Computed values

Formula & Symmetry & Case & Functional & Remark & Result & measured \\
\hline
TiVO4 & I-4m2 & (100) surface, 5.6 Å film & DFT-r2SCAN & - & maximum local spin moment 0.791 μ_B & - \\
In2N3Sc & Cmc21 & neutral vacant Sc site, 24-atom host supercell, chemical potentials taken from the elemental phases & DFT-r2SCAN & doubtful: it includes the strain energy of another functional's geometry & defect formation energy 9.99 eV & - \\
(100)-oriented CNb2O2Se surface & P21 & slab thickness = 10.9 Å & DFT-PBEsol & - & ionization potential (IP) 6.45 eV & - \\
(11-20)-oriented Ge2SbV surface & R3m & slab thickness = 3.6 Å & PET-MAD-S 1.6 (machine-learned potential) & - & surface energy per unit area 0.75 J/m^2 & - \\
(11-20)-oriented AlGaO3 surface & R3c & slab thickness = 9.7 Å & PBE+D4 & doubtful: it includes the strain energy of another functional's geometry & surface energy per unit area 2.05 J/m^2 & - \\
chalcopyrite CuGaSe2 & I-42d & (110) surface, 5.9 Å film & DFT-PBEsol & - & electron affinity χ 4.75 eV & CuGaSe2 (I-42d): electron affinity = 4 eV \\
Co4NiY & Cmmm & - & DFT-PBE & doubtful: it includes the strain energy of another functional's geometry & enthalpy of mixing ΔH_mix from the P6/mmm end members YNi5 and YCo5 5.277 meV/atom & - \\
Zn2SSe & R3m & Bi substituting for Zn (next to 3 S and 1 Se), 1 in 14 & DFT-PBEsol & - & total magnetization of the cell 0.999 μ_B; maximum local spin moment 0.313 μ_B & - \\
(001)-oriented diamond cubic silicon surface & - & hydrogen-terminated film, 9.5 Å thick & DFT-r2SCAN & - & electron affinity χ 3.73 eV & - \\
TiMoN2 & P63/mmc & neutral Ti-on-Mo antisite, 32-atom cell & DFT (LDA) & - & density of states N(E) averaged over approximately EF ± 0.4 eV 0.550 states/eV per atom & - \\
C6MoNbW4 & Cm & - & DFT-PBE & doubtful: it includes the strain energy of another functional's geometry & enthalpy of mixing ΔH_mix from the Cm end members W2MoC3 and W2NbC3 -1.380 meV/atom & - \\
half-Heusler AuMnSb & - & Cr at the Mn position, site fraction 1/8 & DFT-PBEsol & not the ground state & density of states N(E) averaged over approximately EF ± 0.4 eV 0.509 states/eV per atom; spin polarization around the Fermi energy -24.10 %; total magnetization of the cell 36.69 μ_B; maximum local spin moment 4.117 μ_B & - \\
BaO6ScSrTa & F-43m & - & DFT-r2SCAN & - & computed bandgap energy 3.63 eV & - \\
zinc tin nitride & R3m & neutral vacant Zn site, 28-atom host supercell, chemical potentials taken from the elemental phases & DFT-PBE & - & defect formation energy 4.21 eV & - \\
AuHf2 & I4/mmm & Zr at the Hf position, -0.75% (001) epitaxial strain, dopant fraction 1/18 & DFT-PBEsol & - & density of states N(E) averaged over approximately EF ± 0.4 eV 0.494 states/eV per atom & - \\
ordered Sr0.25Ca0.75CdBr4 & - & isolated sheet & DFT-HSE06 & doubtful: it includes the strain energy of another functional's geometry & mixing enthalpy ΔH_mix with respect to CaCdBr4 and SrCdBr4 in the same 2D structure 0.727 meV/atom & - \\